crystal & case & method & remark & result \\
\hline
hydroxylated α-cristobalite SiO$_2$(101) (single silanols, 4.9 OH/nm²) & reaction O-AlMe2* + H2 → O-AlHMe* + CH4 (co-reactant's ligand exchange; following O-H* + AlMe3 → O-AlMe2* + CH4; the grafted Al is bonded to one O and one OH of the surface), 1.63 nm² supercell & HSE06-D3(BJ)//r²SCAN+rVV10 with a ωB97M-V cluster correction & r2SCAN+rVV10 missed its lab check on barriers & reaction barrier with respect to the adsorbed initial state 1.88 eV; ΔE‡ relative to separated reactants 1.82 eV; reverse activation energy relative to the adsorbed products 1.55 eV \\
bare Ge(111), with adatoms and rest atoms (2×2) & etch step CH2F2(g) → CH2F (on 1 Ge) + F (on 1 Ge) (CH2F2 breaking its C-F bond), 1.66 nm² surface cell & RPBE//r²SCAN+rVV10 & not checked against measurements & activation energy E$_a$ with respect to the adsorbed reactant state 1.34 eV; E(TS) − E(separated reactants) 1.43 eV; back-reaction barrier 2.33 eV; E$_a$,overall (largest value of later-state energy minus earlier-state energy) 1.43 eV \\
H-covered Si(001)-2×1 & reaction GeH3SiH3(g) + H* → SiH3* + GeH4(g) (exchange with a surface group; the molecule's Si atom gives one of its own H atoms to the leaving group, and takes the surface's) at a surface Si atom, 2.36 nm² cell & RPBE//r²SCAN+rVV10 & not checked against measurements; a lower path may exist & reaction barrier with respect to the adsorbed initial state 1.61 eV; ΔE‡ relative to separated reactants 1.97 eV; reverse activation energy relative to the adsorbed products 1.77 eV; overall ΔE‡ including the desorption step (greatest rise from any state to any that follows it) 1.97 eV \\
(100) surface of Si$_{0.5}$Ge$_{0.5}$ in the 2×1 reconstruction with one Cl at each end of every dimer & etch step (*Si)2SiCl2 + Cl2(g) → (*Si)SiCl3 + *SiCl (Cl2 breaking the Si-Si back bond; once the site has reacted with 1 Cl2), Si site, nearest neighbors before the step: Cl 2.04 Å, Cl 2.06 Å, Si 2.33 Å, Si 2.33 Å, bond broken: 2.33 Å, cell area: 1.22 nm² & HSE06-D3(BJ)//r²SCAN+rVV10 & r2SCAN+rVV10 missed its lab check on barriers; a higher saddle may lie on the way; a lower path may exist; includes the strain of a crowded layer; one random arrangement of the alloy & activation energy E$_a$ with respect to the adsorbed reactant state 1.18 eV; E(TS) − E(separated reactants) 0.98 eV; back-reaction barrier 3.57 eV; E$_a$,overall (largest value of later-state energy minus earlier-state energy) 1.18 eV \\
β-phase Si$_3$N$_4$ (0001) surface functionalized with NH$_2$ at 6.0 groups/nm² and NH at 6.0 groups/nm² & etch step (*N)2(*NH)Si(SH) + HCl(g) → (*N)2(*NH)SiCl + H2S(g) (HCl replacing SH), 1.50 nm² surface cell & rev-vdW-DF2//r²SCAN+rVV10 & r2SCAN+rVV10 missed its lab check on barriers; a higher saddle may lie on the way; a lower path may exist; a proton is already shared or passed in the adsorbed state; the saddle may be that of another motion & activation energy E$_a$ with respect to the adsorbed reactant state 2.06 eV \\